DFT results

Sr3CuIrO6 in C2/c was studied in r²SCAN, where its nearest-neighbour Cu–O distance equals 1.98 Å, its nearest-neighbour Ir–O distance equals 2.00 Å and its nearest-neighbour Sr–O distance equals 2.48 Å.